DFT results

## Ba₂GeRh₃ (R3̄m, rhombohedral)
DFT-r2SCAN results
Ba 5p electron count per atom (filled states): 5.9
occupied Ba 5p band centre relative to E_F: -13.21 eV
Rh 4d electron count per atom (filled states): 8.6
occupied Rh 4d band centre relative to E_F: -1.86 eV
Ge 4s electron count per atom (filled states): 1.5
occupied Ge 4s band centre relative to E_F: -8.81 eV

## AsGdS (Pnma, orthorhombic)
DFT-r2SCAN results
electric field gradient (EFG) V_zz at gadolinium nuclei: 3.75 ×10²¹ V/m²
η of the EFG at Gd: 0.46
magnitude of the Gd quadrupole coupling constant: 115 MHz
maximum gadolinium nuclear quadrupole resonance (NQR) frequency: 59.5 MHz
electric field gradient (EFG) V_zz at arsenic nuclei: -30.2 ×10²¹ V/m²
η of the EFG at As: 0.22

## Sc4Mg3Pt (P4/mmm)
DFT-r2SCAN results
net magnetic moment μ: 0.00 Bohr magnetons per atom

## CaGa₄O₇ (Pmn2₁, orthorhombic)
r²SCAN shifted to the HSE06 gap results
refractive index for 589 nm light polarised parallel to the a-axis: 1.76
refractive index along the b axis at 589 nm: 1.74
index of refraction for c-polarized light (589 nm): 1.74

## Au₃Bi₂K₃ (R3̄m, rhombohedral)
r²SCAN+rVV10 shifted to the HSE06 gap results
long-wavelength refractive index: 3.54
optical dielectric constant: 12.5
optical constant n at 589 nm: 4.39
birefringence in the long-wavelength limit: 0.195
refractive-index anisotropy at 589 nm: 0.544
direct optical absorption onset E_onset at 1 μm⁻¹: 1.23 eV

## Nb5Pd (Cmmm)
DFT-r2SCAN results
electric field gradient (EFG) V_zz at palladium nuclei: 8.54 ×10²¹ V/m²
η of the EFG at Pd: 0.46
magnitude of the Pd quadrupole coupling constant: 136 MHz
maximum palladium nuclear quadrupole resonance (NQR) frequency: 39.4 MHz

## La₂Ni₁₂P₅ (P2₁/m, monoclinic)
DFT-r2SCAN results
mean Bader charge on lanthanum atoms: 1.55 e
mean Bader charge on nickel atoms: 0.01 e
mean Bader charge on phosphorus atoms: -0.63 e

## Ca₄Pt (Cmce, orthorhombic)
r²SCAN+rVV10 results
(ρλ)_max (worst transport axis): 34.2 ×10⁻¹⁶ Ω m²

## Fe2P-type CoNiP
DFT-r2SCAN results
mean Bader charge on cobalt atoms: 0.14 e
mean Bader charge on nickel atoms: 0.28 e
mean Bader charge on phosphorus atoms: -0.42 e

## H₇N₂O₁₂P₃Zn₄ (P1̄, triclinic)
r²SCAN shifted to the HSE06 gap results
n at 589 nm along the indicatrix axis 52° from the crystallographic c axis: 1.58
index of refraction at 45° to the b-axis for a wavelength of 589 nm: 1.59
n(589 nm) at 30° from the a axis: 1.59

## NiO₁₂Ra₂Te₃ (R3̄m, rhombohedral)
r²SCAN+U results
formation energy per atom: -1.72 eV atom⁻¹

## Y2ScFe9 (R-3m)
DFT-r2SCAN results
d ln M/d ln V: 0.77
bulk modulus of elasticity: 110 GPa

## AuBa₄LiO₆ (Cmcm, orthorhombic)
DFT-r2SCAN results
average QTAIM atomic volume of Li: 3.4 Å3
average QTAIM atomic volume of Ba: 24.2 Å3
average QTAIM atomic volume of Au: 19.7 Å3
average QTAIM atomic volume of O: 15.7 Å3

## Ba₃Ga₈In₃ (Immm, orthorhombic)
DFT-r2SCAN results
plasma frequency: 3.78 eV
Fermi velocity v_F (rms): 6.20 ×10⁵ m/s
resistivity–mean free path product (ρλ): 23.1 ×10⁻¹⁶ Ω m²
ω_p,min: 2.90 eV
maximum plasma frequency: 4.49 eV
product of resistivity and electron mean free path along the most favourable axis: 18.4 ×10⁻¹⁶ Ω m²

## YPtCuSi2 (P4/nmm)
DFT-r2SCAN results
Si 3p electron count per atom (filled states): 3.1
occupied Si 3p band centre relative to E_F: -3.91 eV

## Ca₂MnRh₄Sb₃ (P4̄m2, tetragonal)
DFT-r2SCAN results
average QTAIM atomic volume of Ca: 14.1 Å3
average QTAIM atomic volume of Mn: 13.9 Å3
average QTAIM atomic volume of Rh: 22.5 Å3
average QTAIM atomic volume of Sb: 23.6 Å3

## Sr6Ag5Au (Cmmm)
DFT-r2SCAN results
orbital-resolved DOS at E_F for Sr 4d (eV⁻¹ per Sr atom): 1.08
orbital-resolved DOS at E_F for Ag 4d (eV⁻¹ per Ag atom): 0.035
orbital-resolved DOS at E_F for Au 5d (eV⁻¹ per Au atom): 0.054

## Y2CoSn4 (Amm2)
DFT-r2SCAN results
D(E_F) with spin-orbit interaction: 0.54 per eV per atom

## RbGe2VCl8 (P-1)
r²SCAN+U+rVV10 results
effective mass of electrons at an angle of 12° to [11̄0]: 6.9 m_e
effective mass of electrons at an angle of 4° to [111]: 10 m_e
effective mass of electrons at an angle of 21° to [111̄]: 30 m_e

## C14H13BN6ORuS (P-1)
DFT-HSE06 results
theoretical band-gap energy: 3.63 eV

## CuIn₂Zn (Amm2, orthorhombic)
DFT-r2SCAN results
plasma frequency: 8.75 eV
Fermi velocity v_F (rms): 13.8 ×10⁵ m/s
resistivity–mean free path product (ρλ): 9.10 ×10⁻¹⁶ Ω m²
ω_p,min: 7.91 eV
maximum plasma frequency: 9.49 eV
product of resistivity and electron mean free path along the most favourable axis: 7.80 ×10⁻¹⁶ Ω m²

## F₆NaNiTl (P3̄1c, trigonal)
r²SCAN+U results
density-of-states mass of conduction electrons: 0.54 m_e
N_C (300 K): 1e+19 per cm³
splitting between the lowest CB and the next like-spin CB: 0.64 eV
energy of the opposite-spin conduction band minimum above the CBM: 0.05 eV
m_h: 26 m_e
effective hole mass for density of states calculations: 20 m_e

## GaZn₁₁Zr (C2/m, monoclinic)
DFT-r2SCAN results
orbital-resolved DOS at E_F for Zr 4d (eV⁻¹ per Zr atom): 1.17
orbital-resolved DOS at E_F for Zn 3d (eV⁻¹ per Zn atom): 0.007
orbital-resolved DOS at E_F for Ga 4s (eV⁻¹ per Ga atom): 0.040
orbital-resolved DOS at E_F for Ga 4p (eV⁻¹ per Ga atom): 0.20

## CuMo₃O₁₀·H₂O (Pnma, orthorhombic)
DFT-r2SCAN results
formation energy per atom: -1.71 eV atom⁻¹